Computed values

PtCu3Mo4 in Fmm2, on the lattice of Mo4Ir3Pt / v2-sregTM / calculated band gap: 0.00 eV